Calculated properties

Calculations on ordered TiSi0.5Ge0.5O4 in No. 71 (+1% biaxial strain in the (001) plane) with r²SCAN yield a lattice parameter a of 5.744 Å, a lattice constant b of 6.370 Å, a c lattice constant of 6.329 Å, a theoretical density of 4.652 g/cm³, a mean nearest-neighbour distance of 1.856 Å and a smallest first-neighbour distance of germanium of 1.895 Å.
Calculations on NiPdPtFe in No. 65 (+0.75% biaxial strain in the (001) plane) with GGA-PBE yield a lattice parameter a of 7.555 Å, a lattice constant b of 10.90 Å, a c lattice constant of 2.684 Å, a theoretical density of 12.50 g/cm³, a mean nearest-neighbour distance of 2.607 Å and a smallest first-neighbour distance of nickel of 2.562 Å.
Calculations on ordered PdGe0.5Si0.5 in No. 11 (+2.4% biaxial strain in the (001) plane) with GGA-PBEsol yield a lattice parameter a of 5.803 Å, a lattice constant b of 3.557 Å, a c lattice constant of 6.024 Å, a theoretical density of 8.376 g/cm³, a mean nearest-neighbour distance of 2.464 Å and a smallest first-neighbour distance of palladium of 2.437 Å.
With GGA-PBE, we obtain for ordered W0.875Mo0.125 in No. 12 (-0.8% uniaxial strain along [010]) a lattice parameter a of 5.520 Å, a lattice constant b of 8.918 Å, a c lattice constant of 5.524 Å, a theoretical density of 17.92 g/cm³, a mean nearest-neighbour distance of 2.739 Å and a smallest first-neighbour distance of tungsten of 2.739 Å.
With GGA-PBEsol, we obtain for CuPt-ordered InP0.5As0.5 (-1% uniaxial strain along [0001]) a lattice parameter a of 4.241 Å, a c lattice constant of 20.53 Å, a theoretical density of 5.227 g/cm³, a mean nearest-neighbour distance of 2.564 Å, a smallest first-neighbour distance of phosphorus of 2.538 Å and a maximum first-shell bond length around phosphorus of 2.571 Å.
With r²SCAN, we obtain for InCuO in C2/c (at 2.5 GPa) a lattice parameter a of 6.861 Å, a lattice constant b of 6.143 Å, a c lattice constant of 10.25 Å, a theoretical density of 6.244 g/cm³, a mean nearest-neighbour distance of 1.989 Å and a smallest first-neighbour distance of oxygen of 1.809 Å.
Calculations on ordered MnSe0.75Te0.25 in No. 25 (-3.6% uniaxial strain along [100]) with GGA-PBE yield a lattice parameter a of 3.718 Å, a lattice constant b of 6.292 Å, a c lattice constant of 6.760 Å, a theoretical density of 6.134 g/cm³, a mean nearest-neighbour distance of 2.662 Å and a smallest first-neighbour distance of manganese of 2.621 Å.
With PBE+D3(BJ), we obtain for Ga2TeSe in P-6m2 a lattice parameter a of 3.932 Å, a c lattice constant of 16.27 Å, a theoretical density of 5.275 g/cm³, a mean nearest-neighbour distance of 2.512 Å, a smallest first-neighbour distance of selenium of 2.525 Å and a maximum first-shell bond length around selenium of 2.525 Å.
Calculations on W3MoSe6Te2 in P3m1 (-1.5% biaxial strain in the (0001) plane) with PBE+D3(BJ) yield a lattice parameter a of 3.283 Å, a c lattice constant of 26.20 Å, a theoretical density of 9.343 g/cm³, a mean nearest-neighbour distance of 2.560 Å, a smallest first-neighbour distance of tungsten of 2.529 Å and a maximum first-shell bond length around tungsten of 2.705 Å.
Calculations on zincblende HfC (-1.2% uniaxial strain along [111]) with GGA-PBEsol yield a lattice parameter a of 4.989 Å, a theoretical density of 10.19 g/cm³, a mean nearest-neighbour distance of 2.155 Å, a smallest first-neighbour distance of hafnium of 2.155 Å, a maximum first-shell bond length around hafnium of 2.163 Å and an average transverse strain of 0.432 %. Experimentally, unstrained HfC (fcc, Fm-3m) has a density of 12.3 g/cm³.
Calculations on Y2NBr3 in Ibam (at 3 GPa) with r²SCAN yield a lattice parameter a of 6.861 Å, a lattice constant b of 13.21 Å, a c lattice constant of 6.154 Å, a theoretical density of 5.140 g/cm³ and a mean nearest-neighbour distance of 2.559 Å.
Calculations on ordered AlTe0.25Se0.375S0.375 in No. 8 (-2.25% biaxial strain in the (100) plane) with r2SCAN+D3(BJ) yield a lattice parameter a of 16.87 Å, a lattice constant b of 3.678 Å, a c lattice constant of 12.68 Å, a theoretical density of 3.407 g/cm³, a mean nearest-neighbour distance of 2.401 Å and a smallest first-neighbour distance of aluminum of 2.321 Å.